Mo4Cr5 (I4/mmm) / r2SCAN / density of states within about 0.4 eV of the Fermi level 0.726 states/eV per atom
Co4B6O13 (I-43m), iron on the cobalt site (Fe_Co), 1-in-8 replacement / PBEsol (remark: not the ground state) / net spin moment of the cell 25 μB / largest spin moment on one atom 3.441 μB
PdNb2S6 (C2/m), 2D sheet, 1-layer / r2SCAN+D3(BJ) / formation energy -0.94 eV per atom
SrNiCuSi (R3m) / SevenNet-0 (machine-learned potential) / formation energy -0.41 eV per atom
Ca2Au3Zn4Sn (C222), palladium on the gold site (Pd_Au) (8-fold site), 1-in-9 replacement / PBEsol / substitution energy -0.39 eV
Pt2Pd7 (P-62m), neutral palladium-on-platinum antisite defect (Pd_Pt), calculated in a cell of 27 atoms / MS1 / density of states within about 0.4 eV of the Fermi level 1.637 states/eV per atom
Pd3AuBi2Sb6 (R-3), tin on the bismuth site (Sn_Bi), 1-in-8 replacement / r2SCAN / density of states within about 0.4 eV of the Fermi level 0.385 states/eV per atom
SnZnS2 (P63mc) / HISS / calculated smallest direct gap 2.536 eV
Al2BPAs2 (P3m1), Cd substituting for Al (next to 3 As and 1 P), 1 in 8 / HSE06 (remark: doubtful: it includes the strain energy of another functional's geometry) / substitution energy 1.99 eV
HNiOCl(11-20) surface (P63mc), 6.6 Å thick film / HSE06 / surface energy 0.37 J/m²
Cr3Pd7 (C2/m) / r2SCAN+rVV10 (remark: not the ground state; doubtful: it includes the strain energy of another functional's geometry) / formation energy -0.11 eV per atom
BaMgAg(100) surface (I4/mmm), 9.4 Å thick film / PBEsol / calculated band gap 0.00 eV
V9Se8 (P1) / LDA / density of states within about 0.4 eV of the Fermi level 0.653 states/eV per atom
BaCaGa2Si2 (P63/mmc), neutral Ga-on-Si antisite, 36-atom cell / r2SCAN / mean outward shift of the defect site's first shell of neighbours -0.004 Å / largest shift of a host atom 0.101 Å
ScAgP2Se6 (P-31c), 2D sheet, 3-layer stack / HSE06+D3 (remark: doubtful: the cell may not be fully relaxed) / ionization energy 6.35 eV
Sn2BiSb3Te8 (Cm), neutral vacant tellurium site (Va_Te) (site 5 of 8), 42-atom supercell, referenced to the pure elements / optB86b-vdW (remark: doubtful: it includes the strain energy of another functional's geometry) / formation energy 1.58 eV